First-principles data

- O vacancy with 2 added F near the a-SiO2/a-InGaZnO4 interface (model 2), z = 0.4 Å into amorphous SiO2, with z = 0 at interface 1: HISS (remark: one site in one model; shallow levels aren't counted) thermodynamically stable charge state for all Fermi levels in the gap of amorphous InGaZnO4 0.00 e
- O vacancy with added F near the amorphous HfO2/amorphous InGaZnO4 interface, z = 0.0 Å into amorphous HfO2, with z = 0 at interface 1: HSE06 (remark: one site in one model; shallow levels aren't counted; includes a wider rearrangement of the stack) thermodynamically stable charge state for all Fermi levels in the gap of amorphous InGaZnO4 1 e
- O vacancy with added Cl near the amorphous Al2O3/amorphous InGaZnO4 interface, z = 5.1 Å into amorphous Al2O3, with z = 0 at interface 1: r2SCAN (remark: one site in one model; shallow levels aren't counted) thermodynamically stable charge state for all Fermi levels in the gap of amorphous InGaZnO4 1 e